Simulation summary

[G0W0@ωB97X-D3(BJ)//ωB97X-D3(BJ)] gaseous PH2(NiPr2), name: (diisopropylamino)phosphine: binding energy of occupied level 7 (counted from the highest, with levels of like energy grouped) = 13.1 eV, binding energy of occupied level 8 (counted from the highest, with levels of like energy grouped) = 13.7 eV, binding energy of occupied level 9 (counted from the highest, with levels of like energy grouped) = 14.0 eV, binding energy of occupied level 10 (counted from the highest, with levels of like energy grouped) = 14.3 eV, binding energy of occupied level 11 (counted from the highest, with levels of like energy grouped) = 15.0 eV, binding energy of occupied level 12 (counted from the highest, with levels of like energy grouped) = 15.9 eV
[rev-vdW-DF2] (0001) face of bare rhenium, ordered monolayer of the phosphonic acid C10H6F17O3P (R-PO(OH)2 → RPO3H* + ½ H2, R = 1H,1H,2H,2H-perfluorodecyl), 2.54 molecules per nm², 1 per cell (remark: this kind of calculation missed its lab check; such tilts were far too large): tilt of the tails from the surface normal = 55 degrees
[r2SCAN-D4//ωB97X-D3(BJ)] Nb(CH3O)4(HCHO)···OH complex in the exit channel of the gas-phase abstraction reaction between Nb(CH3O)5 and atomic oxygen, triplet (remark: not checked against measurements): enthalpy at 298 K relative to the separated reactants = -195.1 kJ/mol
[DD-PBE0 on HSE06 geometries] hexagonal La2O3, (V_La–Si_La) defect complex, charge -1, spin 1/2, about C1 symmetry, nucleus: La with 7 O at 2.26 to 2.93 Å, 2.51 Å from the atom with the most spin (remark: this charge is never the stable one; the isotropic part lacks core polarization): isotropic ¹³⁹La hyperfine coupling a = -15.4 MHz, axial ¹³⁹La hyperfine coupling b (A∥ = a + 2b) = 2.18 MHz
[HSE06 on r2SCAN geometries] amorphous In-Zn mixed oxide with a molar In-to-Zn ratio of 2:1, In atom (bonded to 5 O at 2.07 to 2.28 Å), defect-free, quenched sample 6 (remark: such values missed their lab check, which had only other elements; a learned potential made the glass): quadrupole coupling C_Q of ¹¹⁵In = -240 MHz
[HSE06 hybrid DFT] ordered Mg0.25Zn0.75Se (P-43m, no. 215), Bi_Zn, an ordered alloy (remark: a lower state may be missing): emission width at 300 K (hole capture at charge 0) = 0.49 eV
[B3LYP-D4/C-PCM] first intermediate in the aqueous cleavage of the Si-As bond of SiF3-AsH2 (a cluster model of arsenic-doped silicon) by HF2⁻, 3 further explicit waters, etchant at 1 mol/L, associative path; at this point: adduct: Si-As distance (bond to the leaving group) = 2.375 Å
[LAK on r2SCAN geometries] amorphous In-Zn oxide (In:Zn = 5:1), O atom (bonded to 1 In and 3 Zn; 3.29 Å from the defect) at an O vacancy holding one H (charge +1; as H on metal; the missing O was bonded to 1 In and 2 Zn; nearest metals Zn at 1.8 Å, Zn at 1.9 Å, In at 2.0 Å, In at 3.2 Å and In at 3.7 Å) (remark: such values missed their lab check; a learned potential made the glass): quadrupole coupling C_Q of ¹⁷O = 3.03 MHz